First-principles data

formula & symmetry & theory & result & experiment \\
\hline
Tc$_{2}$FeSi & Fm$\bar{3}$m & DFT-r2SCAN & density ρ 9.05 g/cm³; energy above the convex hull of competing phases -5 meV per atom; cohesive energy E$_{c}$ 5.79 eV atom⁻¹; D(E$_{F}$) 0.63 per eV per atom & - \\
HgGa$_{4}$P$_{4}$Se & R3m & DFT-r2SCAN & density ρ 5.23 g/cm³; energy above the convex hull of competing phases 29 meV per atom; cohesive energy E$_{c}$ 3.23 eV atom⁻¹ & - \\
Nb2VC2 & C2/m & DFT-r2SCAN & density ρ 7.09 g/cm³; energy above the convex hull of competing phases 39 meV per atom; cohesive energy E$_{c}$ 7.16 eV atom⁻¹; D(E$_{F}$) 0.41 per eV per atom & - \\
Li$_{6}$Cu$_{9}$(PO$_{4}$)$_{8}$ & P$\bar{1}$ & r2SCAN+U & density ρ 3.91 g/cm³; energy above the convex hull of competing phases 10 meV per atom & - \\
LaCo$_{2}$AsN & Cmcm & DFT-r2SCAN & density ρ 7.85 g/cm³; energy above the convex hull of competing phases 19 meV per atom; cohesive energy E$_{c}$ 4.95 eV atom⁻¹; D(E$_{F}$) 0.53 per eV per atom & - \\
Bi2CuO4 & P4/ncc & r2SCAN+U & density ρ 8.57 g/cm³; energy above the convex hull of competing phases -29 meV per atom & density = 8.5 g/cm³ (kusachiite) \\
Hf$_{3}$GeO$_{8}$ & I$\bar{4}$2m & DFT-r2SCAN & density ρ 9.43 g/cm³; energy above the convex hull of competing phases 12 meV per atom; cohesive energy E$_{c}$ 7.11 eV atom⁻¹ & - \\
Hg$_{2}$BeTe$_{3}$ & Imm2 & DFT-r2SCAN & density ρ 7.18 g/cm³; energy above the convex hull of competing phases 31 meV per atom; cohesive energy E$_{c}$ 2.18 eV atom⁻¹ & - \\
CaAuTl & Cmcm & DFT-r2SCAN & density ρ 9.58 g/cm³; energy above the convex hull of competing phases -17 meV per atom; cohesive energy E$_{c}$ 3.14 eV atom⁻¹; D(E$_{F}$) 0.40 per eV per atom & - \\
ordered Ta$_{0.5}$Nb$_{1.5}$Ni & Fmm2 & DFT-r2SCAN & density ρ 10.27 g/cm³; energy above the convex hull of competing phases 1 meV per atom; cohesive energy E$_{c}$ 6.28 eV atom⁻¹; D(E$_{F}$) 1.11 per eV per atom & - \\
CuAuSn & I4/mmm & DFT-r2SCAN & density ρ 11.62 g/cm³; energy above the convex hull of competing phases 24 meV per atom; cohesive energy E$_{c}$ 3.59 eV atom⁻¹; D(E$_{F}$) 0.29 per eV per atom & - \\
LuMn$_{5}$Al$_{7}$ & Imm2 & DFT-r2SCAN & density ρ 5.31 g/cm³; energy above the convex hull of competing phases 60 meV per atom; cohesive energy E$_{c}$ 3.82 eV atom⁻¹; D(E$_{F}$) 0.51 per eV per atom & - \\
Ca$_{3}$AlAs$_{3}$ & Pnma & DFT-r2SCAN & density ρ 3.59 g/cm³; energy above the convex hull of competing phases -30 meV per atom; cohesive energy E$_{c}$ 3.90 eV atom⁻¹ & - \\
Cu$_{3}$AsSe$_{4}$ & Pmn2$_{1}$ & DFT-r2SCAN & density ρ 5.66 g/cm³; energy above the convex hull of competing phases 7 meV per atom; cohesive energy E$_{c}$ 3.27 eV atom⁻¹; D(E$_{F}$) 0.19 per eV per atom & Cu3AsSe4 (I-42m): density = 5.61 g/cm³ \\
Hf3ZrN4 & P63/mmc & DFT-r2SCAN & density ρ 12.08 g/cm³; energy above the convex hull of competing phases 30 meV per atom; cohesive energy E$_{c}$ 7.41 eV atom⁻¹; D(E$_{F}$) 0.21 per eV per atom & - \\
MgZn$_{2}$Te$_{3}$ & Cc & r2SCAN+rVV10 & density ρ 4.99 g/cm³; energy above the convex hull of competing phases 15 meV per atom; cohesive energy E$_{c}$ 2.80 eV atom⁻¹ & - \\